Relaxed structures from a DFT study of interstitial H near the interface of Al2SiO5 on GaN(0001)

They can include metastable forms and reference structures, such as a clean host or a free molecule. Learned potentials proposed many of the starting structures, and made any amorphous part.

A periodic cell (Al30Ga75H5N75O76Si15, charge -1), relaxed in r2SCAN:
276
Lattice="11.4785 0 0 -0.4415 11.47 0 0.5053 -0.5656 23.5528" pbc="T T T"
N 3.575 0.921 0.025
N 7.226 8.605 0.017
N 0.983 10.13 0.043
N 0.458 1.667 0.058
N 2.691 3.96 0.069
N 8.065 5.553 0.077
N 10.275 7.85 0.064
N 9.368 10.875 0.067
Ga 8.441 0.726 0.487
Ga 5.371 1.494 0.493
Ga 7.559 3.733 0.543
Ga 3.624 7.528 0.52
Ga 5.834 9.825 0.544
Ga 10.677 3.006 0.642
Ga 4.501 4.512 0.571
Ga 1.415 5.297 0.617
Ga 9.868 6.005 0.603
Ga 6.683 6.83 0.604
Ga 2.811 10.547 0.582
Ga 2.233 2.193 0.679
Ga 0.581 8.325 0.656
Ga 8.918 9.082 0.705
Ga -0.342 11.381 0.71
N 8.459 0.691 2.472
N 5.386 1.447 2.475
N 7.587 3.741 2.511
N 4.501 4.497 2.545
N 3.608 7.56 2.523
N 5.836 9.881 2.515
N 2.75 10.619 2.547
N 2.284 2.194 2.606
N 10.68 2.981 2.589
N 1.422 5.294 2.572
N 9.817 6.04 2.562
N 6.712 6.811 2.567
N 0.554 8.333 2.588
N 8.935 9.102 2.624
N -0.356 11.381 2.627
Ga 6.704 0.187 3.16
Ga 3.635 0.926 3.19
Ga 0.52 1.703 3.243
Ga 8.9 2.469 3.169
Ga 5.824 3.229 3.159
Ga 2.743 3.997 3.19
Ga 11.137 4.769 3.205
Ga 8.034 5.527 3.17
Ga 4.937 6.288 3.161
Ga 1.878 7.061 3.225
Ga 10.262 7.819 3.22
Ga 7.144 8.594 3.191
Ga 4.072 9.338 3.167
Ga 0.996 10.118 3.227
Ga 9.338 10.901 3.212
N 6.712 0.187 5.123
N 3.625 0.937 5.149
N 8.915 2.468 5.126
N 5.826 3.232 5.119
N 2.737 3.991 5.149
N 11.139 4.763 5.149
N 8.036 5.526 5.129
N 4.939 6.291 5.122
N 7.146 8.596 5.142
N 4.065 9.353 5.133
N 0.532 1.701 5.189
N 1.863 7.065 5.17
N 10.256 7.833 5.166
N 0.981 10.129 5.174
N 9.354 10.898 5.156
Ga 11.562 -0.084 5.821
Ga 8.473 0.694 5.791
Ga 5.386 1.459 5.78
Ga 2.305 2.213 5.812
Ga 10.679 2.983 5.783
Ga 7.589 3.74 5.767
Ga 4.505 4.512 5.77
Ga 1.425 5.275 5.79
Ga 9.807 6.036 5.761
Ga 6.699 6.803 5.761
Ga 3.638 7.569 5.79
Ga 0.548 8.347 5.811
Ga 8.911 9.109 5.779
Ga 5.824 9.872 5.781
Ga 2.751 10.624 5.809
N 8.487 0.693 7.739
N 5.377 1.468 7.728
N 10.689 2.986 7.731
N 7.591 3.735 7.721
N 4.499 4.514 7.721
N 1.43 5.282 7.735
N 9.819 6.035 7.698
N 6.694 6.801 7.709
N 3.639 7.566 7.735
N 8.911 9.111 7.725
N 5.825 9.878 7.732
N 11.552 -0.085 7.782
N 2.3 2.209 7.781
N 0.555 8.367 7.759
N 2.747 10.624 7.77
Ga 8.041 5.539 8.307
Ga 10.246 7.83 8.319
Ga 6.711 0.204 8.357
Ga 3.639 0.927 8.418
Ga 0.512 1.706 8.393
Ga 8.931 2.475 8.377
Ga 5.813 3.253 8.38
Ga 2.75 4.015 8.397
Ga 11.146 4.769 8.357
Ga 4.937 6.281 8.407
Ga 1.877 7.069 8.38
Ga 7.146 8.582 8.359
Ga 4.072 9.335 8.41
Ga 0.984 10.154 8.446
Ga 9.337 10.875 8.433
N 8.063 5.552 10.231
N 10.258 7.823 10.229
N 6.705 0.233 10.28
N 8.951 2.486 10.331
N 5.81 3.271 10.328
N 11.168 4.773 10.307
N 1.872 7.083 10.314
N 7.136 8.564 10.294
N 3.639 0.921 10.392
N 0.492 1.707 10.352
N 2.74 4.022 10.357
N 4.925 6.258 10.361
N 4.083 9.31 10.352
N 0.979 10.196 10.442
N 9.3 10.867 10.414
Ga 7.606 3.79 10.849
Ga 9.824 6.062 10.835
Ga 2.28 2.221 10.873
Ga 6.703 6.777 10.902
Ga 0.524 8.351 10.863
Ga 5.848 9.885 10.905
Ga 8.426 0.723 11.01
Ga 5.408 1.475 10.972
Ga 10.693 3.025 10.986
Ga 1.439 5.324 10.968
Ga 8.902 9.019 11.007
Ga 11.486 -0.054 11.051
Ga 4.492 4.51 11.105
Ga 3.624 7.545 11.089
Ga 2.811 10.582 11.094
H 9.027 8.665 12.491
O 0.353 8.321 12.646
O 6.215 10.302 12.6
O 2.206 2.107 12.721
O 7.674 3.834 12.681
O 9.805 5.711 12.681
O 6.816 6.391 12.695
O 5.451 1.791 12.835
O 3.318 10.252 12.838
O 11.095 0.407 12.906
O 8.33 1.114 12.87
O 11.098 3.203 12.892
O 4.106 4.179 12.939
O 1.243 5.463 12.868
O 3.532 7.158 12.851
Al 0.617 1.821 13.52
Al 7.075 2.367 13.517
Al 11.165 4.898 13.471
Al 8.208 5.455 13.487
Al 3.81 2.169 13.613
Al 9.52 0.237 13.896
Al 2.448 6.351 13.899
Si 6.587 10.077 14.117
O 8.305 10.067 14.11
Si 0.582 8.64 14.161
H 5.962 3.757 14.316
Al 6.382 7.086 14.307
Si 2.852 10.647 14.323
O 1.312 10.054 14.411
O 3.369 0.744 14.512
Si 4.652 4.528 14.518
O 8.158 7.056 14.596
O 6.014 8.693 14.665
O 8.714 4.514 14.889
O 1.429 7.441 14.921
O 5.475 5.832 14.998
O 10.684 8.329 14.99
Al 8.929 8.573 15.002
O 3.121 5.288 15.145
O 6.554 -0.286 15.158
O 0.82 1.811 15.193
O 7.484 2.2 15.185
O 4.013 3.058 15.17
O 11.139 5.357 15.235
O 9.89 0.711 15.489
O 3.574 10.214 15.801
Si 9.729 4.873 16.015
Al 0.094 6.95 16.27
Al 1.045 0.859 16.561
Si 6.766 2.357 16.58
O 8.657 9.19 16.554
Al 5.213 11.015 16.624
O 5.39 1.459 16.819
Al 9.533 1.665 16.82
Al 3.685 2.372 16.798
O 10.116 3.462 16.833
O 0.746 10.594 16.837
Al 2.793 5.036 16.931
O 9.588 6.17 16.975
O 1.77 3.526 17.082
O 6.637 3.834 17.162
O 2.702 0.968 17.264
O 1.435 6.213 17.274
Al 2.667 10.633 17.329
O 7.889 1.597 17.577
O 11.236 8.127 17.569
O 4.06 3.868 17.738
O 3.84 6.599 17.723
O 6.644 6.746 17.734
Al 11.707 3.308 17.76
O 6.512 10.08 17.779
O 11.245 1.446 17.859
Si 0.421 9.479 18
Si 8.129 9.657 17.96
Al 8.356 6.707 18.248
O 2.058 9.093 18.176
O 4.207 10.798 18.175
Al 2.314 7.318 18.381
O 9.295 -0.419 18.482
Si 5.263 6.885 18.538
Al 5.615 4.079 18.56
O 8.339 8.363 18.939
Al 10.714 0.185 19.246
O 11.282 4.147 19.221
Al 5.401 10.06 19.22
O 11.347 10.324 19.223
O 8.756 5.291 19.301
O 4.94 8.292 19.314
Al 7.575 1.687 19.398
O 9.172 2.556 19.519
O 6.248 2.817 19.62
O 5.37 5.557 19.556
Si 9.723 4.112 19.719
O 7.003 0.08 19.975
O 2.038 6.941 20.001
O 10.689 0.915 20.921
O 5.307 10.011 21.095
O 1.79 -0.362 21.338
O 1.416 2.564 21.296
O 10.099 3.845 21.342
O 2.308 4.724 21.295
O 9.383 7.279 21.31
O 6.337 7.47 21.344
O 8.002 9.86 21.343
O 7.66 1.937 21.359
O 4.612 2.622 21.382
O 0.199 8.673 21.449
O 2.892 8.982 21.366
Al 9.435 2.146 21.541
Si 6.247 2.923 21.491
O 6.709 4.465 21.503
Al 5.653 5.848 21.486
O 0.3 6.044 21.482
Si 2.386 6.359 21.459
O 4.028 6.653 21.483
Al 4.592 8.404 21.491
Si 6.711 10.799 21.479
Al 0.456 4.236 21.557
Al 7.916 8.132 21.642
Al 0.835 0.988 21.752
Al 3.049 3.208 21.771
Si 1.509 9.587 21.82
Si 10.867 7.325 21.861
H 4.027 0.354 22.557
H 8.536 4.997 22.61
H 9.879 10.236 22.6
N 7.156 -0.346 23.255
N 9.456 1.935 23.437
N 6.304 2.686 23.412
N 2.304 6.52 23.362
N 11.689 4.17 23.509
N 5.462 5.708 23.517
N 4.616 8.728 23.48

A periodic cell (Al30Ga75H5N75O76Si15, charge -1), relaxed in r2SCAN:
276
Lattice="11.4785 0 0 -0.4415 11.47 0 0.5053 -0.5656 23.5528" pbc="T T T"
N 3.569 0.911 0.026
N 7.215 8.582 0.044
N 0.448 1.656 0.077
N 2.673 3.956 0.072
N 8.05 5.53 0.073
N 10.27 7.825 0.059
N 0.969 10.112 0.053
N 9.36 10.854 0.079
Ga 8.436 0.692 0.528
Ga 5.364 1.485 0.493
Ga 3.598 7.513 0.518
Ga 7.546 3.723 0.571
Ga 4.484 4.501 0.567
Ga 1.371 5.282 0.578
Ga 9.86 5.976 0.577
Ga 6.669 6.804 0.613
Ga 5.821 9.801 0.564
Ga 2.796 10.539 0.585
Ga 2.228 2.187 0.679
Ga 10.683 3.008 0.654
Ga 0.569 8.305 0.655
Ga 8.918 9.055 0.712
Ga -0.352 11.365 0.718
N 8.448 0.673 2.497
N 5.376 1.437 2.476
N 7.573 3.73 2.53
N 4.489 4.487 2.543
N 1.399 5.283 2.549
N 9.804 6.025 2.548
N 3.592 7.55 2.524
N 5.823 9.869 2.527
N 2.738 10.61 2.55
N 2.274 2.184 2.606
N 10.671 2.974 2.597
N 6.7 6.798 2.572
N 0.54 8.321 2.587
N 8.925 9.088 2.63
N -0.369 11.37 2.635
Ga 6.689 0.175 3.172
Ga 3.624 0.917 3.191
Ga 0.511 1.694 3.243
Ga 8.892 2.458 3.175
Ga 5.807 3.219 3.167
Ga 2.724 3.994 3.176
Ga 11.123 4.763 3.205
Ga 8.025 5.519 3.174
Ga 4.923 6.279 3.161
Ga 1.862 7.045 3.215
Ga 10.25 7.802 3.217
Ga 7.133 8.581 3.194
Ga 4.056 9.327 3.17
Ga 0.984 10.105 3.227
Ga 9.329 10.883 3.225
N 6.697 0.179 5.132
N 8.903 2.459 5.13
N 5.811 3.224 5.124
N 2.721 3.988 5.139
N 11.124 4.757 5.149
N 8.023 5.522 5.132
N 4.927 6.287 5.122
N 7.133 8.59 5.144
N 4.053 9.348 5.134
N 3.612 0.93 5.151
N 0.518 1.696 5.187
N 1.849 7.057 5.162
N 10.241 7.826 5.164
N 0.967 10.12 5.173
N 9.34 10.889 5.167
Ga 11.55 -0.088 5.817
Ga 8.458 0.689 5.798
Ga 5.372 1.449 5.785
Ga 2.291 2.21 5.803
Ga 10.666 2.977 5.784
Ga 7.577 3.734 5.762
Ga 4.488 4.508 5.764
Ga 1.411 5.269 5.785
Ga 9.794 6.03 5.761
Ga 6.687 6.802 5.765
Ga 3.622 7.564 5.785
Ga 0.533 8.337 5.805
Ga 8.895 9.099 5.785
Ga 5.811 9.863 5.787
Ga 2.737 10.615 5.809
N 8.469 0.694 7.748
N 5.365 1.458 7.735
N 10.673 2.984 7.733
N 7.58 3.734 7.713
N 4.483 4.515 7.715
N 1.416 5.281 7.729
N 9.804 6.031 7.695
N 6.684 6.812 7.717
N 3.624 7.569 7.728
N 8.892 9.107 7.733
N 5.814 9.873 7.737
N 11.539 -0.083 7.773
N 2.283 2.211 7.771
N 0.538 8.36 7.752
N 2.73 10.615 7.769
Ga 8.026 5.537 8.3
Ga 10.232 7.825 8.316
Ga 6.697 0.188 8.37
Ga 3.613 0.923 8.402
Ga 0.499 1.704 8.392
Ga 8.916 2.478 8.382
Ga 5.802 3.253 8.358
Ga 2.731 4.014 8.389
Ga 11.133 4.768 8.353
Ga 4.924 6.287 8.394
Ga 1.865 7.067 8.374
Ga 7.13 8.591 8.392
Ga 4.064 9.333 8.416
Ga 0.96 10.147 8.435
Ga 9.328 10.875 8.421
N 8.045 5.552 10.219
N 10.24 7.818 10.224
N 6.696 0.217 10.303
N 8.933 2.497 10.346
N 5.798 3.273 10.3
N 11.154 4.777 10.298
N 4.918 6.275 10.344
N 1.865 7.086 10.305
N 7.122 8.589 10.347
N 3.606 0.917 10.371
N 0.479 1.711 10.351
N 2.722 4.025 10.351
N 4.078 9.315 10.354
N 0.936 10.189 10.423
N 9.293 10.875 10.394
Ga 9.803 6.059 10.831
Ga 5.374 1.473 10.911
Ga 2.263 2.225 10.881
Ga 7.581 3.806 10.855
Ga 6.697 6.781 10.901
Ga 0.506 8.347 10.858
Ga 8.431 0.721 10.983
Ga 10.686 3.034 10.991
Ga 4.485 4.524 11.04
Ga 1.419 5.331 10.967
Ga 8.91 9.031 11.007
Ga 5.82 9.897 11.005
Ga 11.466 -0.045 11.053
Ga 3.614 7.553 11.086
Ga 2.764 10.573 11.059
H 9.143 8.767 12.497
O 0.436 8.187 12.643
O 2.199 2.107 12.732
O 7.588 3.808 12.705
O 9.76 5.699 12.659
O 6.828 6.371 12.674
O 5.973 10.341 12.744
O 5.423 1.779 12.761
O 3.554 7.097 12.847
O 3.127 10.155 12.789
O 11.032 0.421 12.898
O 8.314 1.038 12.873
O 11.1 3.216 12.877
O 4.186 4.17 12.881
O 1.21 5.479 12.86
Al 7.07 2.242 13.384
Al 0.585 1.82 13.53
Al 11.119 4.912 13.487
Al 8.207 5.389 13.538
Al 3.825 2.091 13.597
Al 9.484 0.132 13.917
Al 2.285 6.541 13.854
Si 0.465 8.743 14.12
O 8.169 9.986 14.098
Si 6.446 10.023 14.232
O 1.037 10.238 14.233
Al 6.325 6.981 14.283
Si 2.679 10.6 14.269
Si 4.344 4.64 14.438
O 3.399 0.685 14.48
O 8.083 6.961 14.639
O 5.935 8.576 14.691
O 5.627 5.478 14.848
O 8.975 4.474 14.867
O 1.4 7.644 14.948
O 10.581 8.383 14.918
O 6.907 2.512 15.015
Al 8.831 8.51 15.002
O 4.041 3.135 15.066
O 3.054 5.455 15.101
O 0.791 1.845 15.2
O 11.254 5.523 15.182
O 6.552 -0.356 15.356
O 9.772 0.578 15.528
O 3.258 9.941 15.626
Si 9.908 4.982 16.042
Al 0.116 7.061 16.279
H 8.651 2.61 16.468
O 8.613 9.187 16.537
Al 1.158 0.932 16.57
Si 6.994 2.544 16.588
Al 3.779 2.493 16.79
O 0.803 10.674 16.816
O 5.438 1.753 16.886
O 9.656 6.376 16.868
Al 6.155 0.01 17
Al 9.314 1.197 17.037
Al 2.862 5.155 16.971
O 1.955 3.566 17.115
O 10.431 3.865 17.051
O 2.849 1.013 17.177
Al 2.843 10.658 17.166
O 1.484 6.297 17.272
O 6.954 3.929 17.385
O 7.516 1.164 17.641
O 4.225 4.051 17.612
O 11.344 8.256 17.558
O 3.893 6.679 17.691
Al 0.401 3.342 17.816
O 6.727 6.846 17.807
O 11.446 1.502 17.909
Si 0.544 9.599 18.003
Si 8.279 9.642 17.995
O 6.691 10.064 18.009
O 4.387 10.857 18.071
Al 8.481 6.741 18.232
O 2.174 9.213 18.203
O 9.491 -0.299 18.286
Al 2.362 7.426 18.371
Si 5.306 6.917 18.549
Al 5.705 4.123 18.574
O 8.599 8.386 18.959
Al 10.873 0.309 19.227
O 9.163 2.5 19.16
O 8.932 5.299 19.212
Al 5.41 10.01 19.244
O 11.42 10.388 19.245
O 4.906 8.295 19.341
Al 7.54 1.711 19.447
O 11.451 4.022 19.408
Si 9.774 4.006 19.568
O 5.389 5.592 19.56
O 6.207 2.826 19.666
O 2.055 6.96 19.97
O 7.065 0.125 20.1
O 10.69 0.953 20.931
O 5.307 10.005 21.101
O 10.013 3.757 21.239
O 2.313 4.711 21.24
O 7.739 2.078 21.321
O 1.456 2.525 21.283
O 9.365 7.225 21.339
O 1.779 -0.372 21.372
O 4.618 2.634 21.426
Al 0.434 4.195 21.36
Si 2.356 6.346 21.429
O 6.321 7.48 21.357
O 2.881 8.99 21.375
O 8.003 9.808 21.362
Si 6.251 2.96 21.498
O 6.695 4.504 21.513
Al 5.627 5.863 21.495
O 0.316 6.035 21.451
O 4.005 6.653 21.489
Al 4.57 8.403 21.507
O 0.182 8.659 21.451
Si 6.723 10.756 21.519
Al 9.458 2.123 21.666
Al 7.912 8.09 21.687
Al 0.845 0.985 21.778
Al 3.047 3.21 21.774
Si 1.49 9.573 21.83
Si 10.861 7.298 21.853
H 4.02 0.346 22.558
H 8.506 4.963 22.605
H 9.864 10.218 22.612
N 7.16 -0.363 23.276
N 2.285 6.503 23.35
N 6.309 2.677 23.411
N 11.657 4.143 23.432
N 9.447 1.906 23.51
N 5.444 5.701 23.526
N 4.603 8.718 23.489

A periodic cell (Al30Ga75H5N75O76Si15, net moment 1 μB), relaxed in r2SCAN:
276
Lattice="11.4785 0 0 -0.4415 11.47 0 0.5053 -0.5656 23.5528" pbc="T T T"
N 3.586 0.924 0.019
N 0.469 1.66 0.048
N 10.279 7.844 0.038
N 7.24 8.605 0.038
N 0.996 10.134 0.025
N 2.695 3.963 0.083
N 8.073 5.552 0.061
N 9.382 10.87 0.062
Ga 8.456 0.718 0.501
Ga 5.385 1.492 0.489
Ga 7.572 3.735 0.557
Ga 4.507 4.511 0.585
Ga 1.418 5.297 0.633
Ga 9.874 6.006 0.611
Ga 6.703 6.827 0.637
Ga 3.633 7.529 0.571
Ga 0.583 8.329 0.647
Ga 5.857 9.837 0.578
Ga 2.81 10.563 0.608
Ga 2.243 2.191 0.692
Ga 10.693 3 0.656
Ga 8.941 9.083 0.721
Ga -0.332 11.378 0.715
N 8.471 0.69 2.475
N 5.397 1.45 2.465
N 7.597 3.746 2.513
N 4.511 4.502 2.546
N 3.615 7.563 2.541
N 5.848 9.884 2.53
N 2.291 2.196 2.611
N 10.691 2.983 2.592
N 1.427 5.3 2.577
N 9.826 6.043 2.562
N 6.724 6.814 2.581
N 0.562 8.335 2.577
N 8.949 9.102 2.632
N 2.756 10.622 2.556
N -0.345 11.38 2.628
Ga 6.715 0.194 3.171
Ga 3.646 0.931 3.199
Ga 8.91 2.47 3.176
Ga 5.833 3.231 3.165
Ga 2.75 4.001 3.198
Ga 11.142 4.771 3.219
Ga 8.049 5.529 3.188
Ga 4.948 6.29 3.182
Ga 1.879 7.066 3.24
Ga 10.275 7.819 3.234
Ga 7.159 8.599 3.214
Ga 4.081 9.346 3.187
Ga 1.001 10.117 3.24
Ga 9.351 10.901 3.228
Ga 0.528 1.702 3.255
N 6.721 0.191 5.131
N 8.925 2.471 5.131
N 5.834 3.238 5.121
N 8.051 5.533 5.142
N 4.948 6.298 5.135
N 4.072 9.359 5.145
N 3.632 0.939 5.154
N 0.538 1.701 5.197
N 2.743 3.998 5.153
N 11.144 4.768 5.163
N 1.868 7.071 5.182
N 10.271 7.836 5.178
N 7.159 8.602 5.162
N 0.988 10.128 5.186
N 9.366 10.897 5.172
Ga 11.573 -0.083 5.837
Ga 8.483 0.697 5.796
Ga 5.393 1.463 5.779
Ga 2.311 2.217 5.812
Ga 10.687 2.985 5.791
Ga 7.599 3.745 5.767
Ga 4.511 4.516 5.773
Ga 1.432 5.281 5.8
Ga 9.82 6.047 5.784
Ga 6.71 6.808 5.771
Ga 3.643 7.578 5.799
Ga 0.555 8.351 5.835
Ga 8.928 9.107 5.8
Ga 5.829 9.877 5.792
Ga 2.755 10.628 5.823
N 8.495 0.699 7.749
N 5.38 1.476 7.728
N 10.695 2.99 7.745
N 7.6 3.747 7.723
N 4.501 4.524 7.727
N 9.832 6.055 7.73
N 6.703 6.81 7.722
N 3.643 7.58 7.746
N 5.822 9.883 7.749
N 11.563 -0.084 7.806
N 2.301 2.217 7.782
N 1.435 5.29 7.751
N 0.566 8.371 7.791
N 8.932 9.105 7.756
N 2.744 10.629 7.79
Ga 6.713 0.211 8.346
Ga 8.051 5.547 8.307
Ga 3.637 0.938 8.407
Ga 0.522 1.708 8.398
Ga 8.934 2.486 8.373
Ga 5.821 3.261 8.359
Ga 2.751 4.015 8.389
Ga 11.151 4.773 8.36
Ga 4.941 6.296 8.392
Ga 1.89 7.075 8.395
Ga 10.275 7.84 8.377
Ga 7.154 8.595 8.356
Ga 4.064 9.345 8.431
Ga 9.345 10.879 8.432
Ga 0.989 10.151 8.481
N 8.072 5.566 10.239
N 6.705 0.245 10.276
N 8.945 2.506 10.342
N 5.815 3.281 10.312
N 11.165 4.772 10.321
N 1.903 7.075 10.337
N 10.311 7.833 10.327
N 7.142 8.585 10.298
N 3.633 0.937 10.38
N 0.5 1.705 10.372
N 2.741 4.018 10.366
N 4.934 6.279 10.355
N 4.061 9.322 10.394
N 9.3 10.87 10.421
N 0.978 10.187 10.511
Ga 7.596 3.811 10.848
Ga 5.394 1.485 10.935
Ga 2.285 2.22 10.89
Ga 1.438 5.317 10.944
Ga 9.827 6.057 10.854
Ga 6.712 6.797 10.868
Ga 5.843 9.9 10.882
Ga 8.432 0.734 10.965
Ga 10.695 3.019 10.972
Ga 4.502 4.526 11.027
Ga 0.591 8.34 10.959
Ga 8.902 9.033 11.015
Ga 11.477 -0.051 11.055
Ga 3.65 7.543 11.116
Ga 2.813 10.624 11.12
H 8.965 8.654 12.499
O 5.986 10.315 12.607
O 7.563 3.865 12.703
O 9.78 5.699 12.716
O 6.813 6.435 12.666
O 8.314 1.117 12.843
O 5.432 1.847 12.804
O 2.232 2.118 12.767
O 1.016 8.213 12.791
O 11.056 0.401 12.912
O 11.1 3.184 12.895
O 4.173 4.216 12.913
O 1.197 5.503 12.853
O 3.602 7.125 12.917
O 3.304 10.605 12.903
Al 7.084 2.3 13.406
Al 11.158 4.866 13.447
Al 0.602 1.793 13.509
Al 8.167 5.466 13.495
Al 3.862 2.304 13.603
Al 2.139 6.739 13.765
Al 9.48 0.229 13.888
O 8.112 10.141 14.028
Si 6.425 10.122 14.101
Al 6.32 7.113 14.232
Si 0.559 8.883 14.199
Si 4.269 4.837 14.434
O 1.324 10.284 14.44
Si 2.857 10.899 14.4
O 10.493 8.936 14.45
O 8.098 7.09 14.605
O 3.444 1.004 14.739
O 5.933 8.702 14.687
Al 8.829 8.679 14.814
O 8.654 4.547 14.924
O 5.542 5.682 14.882
O 6.426 -0.211 15.129
O 7.042 2.488 15.077
O 4.092 3.329 15.138
O 2.926 5.562 15.081
O 1.141 7.599 15.116
O 0.739 1.67 15.184
O 11.175 5.258 15.228
O 9.662 0.779 15.483
O 3.529 10.325 15.841
Si 9.759 4.76 15.99
Al 0.09 6.762 16.42
O 8.691 9.247 16.416
Al 5.586 -0.336 16.633
Al 0.997 0.749 16.555
Si 6.603 2.485 16.567
Al 3.535 2.354 16.659
O 5.253 1.553 16.841
O 10.092 3.363 16.795
O 1.739 3.48 16.837
Al 2.734 5.001 16.9
O 9.718 6.113 16.937
O 0.71 10.508 16.866
Al 9.447 1.438 17.012
H 6.655 5.739 17.067
O 6.491 3.955 17.23
O 2.615 0.941 17.312
O 1.441 6.142 17.393
Al 2.636 10.625 17.406
O 7.715 1.658 17.501
O 11.139 8.085 17.503
Al 11.711 3.208 17.626
O 3.87 6.593 17.642
O 6.736 6.602 17.562
O 6.529 10.189 17.689
O 3.901 3.833 17.761
Si 8.125 9.736 17.789
O 11.279 1.377 17.856
Si 0.365 9.398 18.007
O 9.322 -0.266 18.249
O 2.01 9.037 18.205
O 4.201 10.803 18.21
Al 8.591 6.745 18.25
Al 2.367 7.289 18.419
Si 5.274 6.848 18.47
Al 5.424 3.989 18.634
O 8.312 8.419 18.762
O 11.325 4.088 19.071
O 5.14 8.297 19.093
Al 10.72 0.166 19.246
Al 5.468 10.074 19.18
O 11.201 10.197 19.216
O 9.173 2.53 19.329
O 8.862 5.301 19.253
Al 7.543 1.722 19.376
O 5.393 5.566 19.477
O 6.177 2.774 19.625
Si 9.79 4.05 19.612
O 7.072 0.073 19.953
O 2.077 6.933 20.03
O 10.677 0.904 20.898
O 5.352 9.976 21.038
O 10.142 3.771 21.235
O 9.388 7.322 21.25
O 1.748 -0.384 21.278
O 7.697 2.005 21.299
O 1.416 2.564 21.297
O 2.331 4.724 21.304
O 6.349 7.495 21.341
O 2.934 9.022 21.349
O 8.037 9.841 21.307
O 4.607 2.633 21.398
O 0.249 6.002 21.432
O 0.249 8.627 21.425
Si 6.244 2.932 21.515
O 6.684 4.481 21.456
Si 2.439 6.35 21.486
O 4.07 6.682 21.46
Si 6.746 10.777 21.461
Al 9.452 2.125 21.579
Al 0.466 4.225 21.587
Al 5.677 5.881 21.563
Al 4.606 8.442 21.618
Al 0.838 0.982 21.748
Al 7.928 8.133 21.702
Al 3.045 3.2 21.797
Si 10.87 7.306 21.837
Si 1.525 9.583 21.808
H 4.034 0.354 22.551
H 8.538 5.001 22.593
H 9.893 10.229 22.596
N 7.172 -0.346 23.223
N 2.32 6.524 23.348
N 9.468 1.931 23.444
N 6.32 2.691 23.393
N 11.691 4.167 23.507
N 5.475 5.719 23.53
N 4.629 8.737 23.519
